First-principles data

| Compound | Space group | System | Theory | Remark | Result | experiment |
|---|---|---|---|---|---|---|
| TiRh₂Ge | Fm3̄m, cubic | - | PBEsol+SOC | - | formation energy -0.69 eV per atom | - |
| UAsSe | P4/nmm, tetragonal | - | DFT-r2SCAN | - | formation energy -1.35 eV per atom | - |
| CuGe₄Se₃Te₂ | I4mm, tetragonal | - | optB88-vdW | - | density of states within about 0.2 eV of the Fermi level 0.495 states/eV per atom | - |
| Ni₃Mn₂ | R3̄m, rhombohedral | -2.4% (101̄0) biaxial strain | DFT-r2SCAN | doubtful | magnetic moment 1.05 μB per atom | - |
| Ga₃InS₄ | R3m, rhombohedral | 8 GPa | r2SCAN+D3(BJ) | - | hole mass (harmonic mean over directions) 0.376 m_e | - |
| PtFe₂B₂ | P4/mbm, tetragonal | at the lattice parameters of Fe₂NiB₂ | DFT-r2SCAN | - | density of states within about 0.2 eV of the Fermi level 0.437 states/eV per atom; spin polarisation near the Fermi level -20.69 %; largest spin moment on one atom 2.154 μB | - |
| C₄H₁₀Cl₂N₁₀Zn | C2/c, monoclinic | 8 GPa | DFT-HSE06 | doubtful | electron effective mass 5.16 electron masses | - |
| antimony telluride | R3̄c, rhombohedral | - | DFT-r2SCAN | - | formation energy -0.02 eV per atom | Sb2Te3 (rhombohedral, R-3m): formation enthalpy = -56.5 kJ/mol, or -0.117 eV/atom (298 K) |
| AlBa₂P₂ | Cmc2₁, orthorhombic | - | DFT-r2SCAN | - | volume 30.6 Å³ per atom | - |
| AlNaSiS₄ | I4̄, tetragonal | at the lattice parameters of AgAlSiS₄ | DFT-HSE06 | doubtful | hole mass (harmonic mean over directions) 2.419 m_e | - |
| SnCr₂MnO₆ | R3, rhombohedral | - | DFT-r2SCAN | - | largest spin moment on one atom 4.476 μB | - |
| Al₂Co₃Fe | P4/mmm, tetragonal | uniaxial strain ε = +0.5% along [001] | DFT-PBEsol | - | magnetic moment 0.85 μB per atom | - |
| La2Co2Si | R-3m | - | MACE-MPA-0 (machine-learned potential) | - | formation energy -0.44 eV per atom | - |
| TiHfSi | P4/nmm, tetragonal | - | HISS | - | density of states within about 0.2 eV of the Fermi level 0.577 states/eV per atom | - |
| lead iodide | Pnma, orthorhombic | - | DFT-r2SCAN | - | hole mass (harmonic mean over directions) 1.326 m_e; shear modulus (Hill average) 4.11 GPa; Young's modulus (Hill average) 10.96 GPa; Poisson's ratio (Hill average) 0.332; longitudinal speed of sound in a polycrystal 1.712 km/s | PbI2 (CdI2 type, P-3m1): shear modulus = 6.59 GPa (298 K, Hill average of single-crystal elastic constants, Brillouin scattering), Poisson's ratio = 0.313 (298 K, Hill average of single-crystal elastic constants, Brillouin scattering), longitudinal speed of sound = 1.975 km/s (298 K, Hill average of single-crystal elastic constants, Brillouin scattering) |
| C₄H₁₂Si | Pnma, orthorhombic | 2 GPa | r2SCAN+D4 | - | hole mass (harmonic mean over directions) 1.654 m_e | - |
| Ca₂CN₂H₂ | P3̄m1, trigonal | - | DFT-r2SCAN | - | volume 14.0 Å³ per atom | - |
| C₉H₃Cl₂NO₂S | C2/c, monoclinic | 1.5 GPa | DD-r2SCANH | - | computed band gap 4.92 eV | - |
| Rb3RhO4 | I4/mmm | -3% uniaxial strain along [100] | DFT-PBEsol | - | computed band gap 0.00 eV | - |
| VPt | P4/mmm | - | MN12-SX | - | computed band gap 0.00 eV | - |
| MnNF | Pmn21 | - | DFT-r2SCAN | - | largest spin moment on one atom 2.538 μB | - |
| Mn2AlGaGe2 | Imma | spins ferromagnetic | DFT-r2SCAN | - | computed band gap 0.00 eV | - |
| SnZnGePAs | P1, triclinic | +2% (001) biaxial strain | revTPSS | doubtful: the gap is so narrow that the bands may be crossed or inverted | computed smallest direct gap 0.255 eV | - |
| Co₃Cr₂Mn | C2/m, monoclinic | - | DFT-PBEsol | - | density of states within about 0.2 eV of the Fermi level 1.046 states/eV per atom; shear modulus (Hill average) 164.1 GPa; Young's modulus (Hill average) 415.3 GPa; Poisson's ratio (Hill average) 0.266; longitudinal speed of sound in a polycrystal 7.556 km/s; transverse speed of sound in a polycrystal 4.268 km/s | - |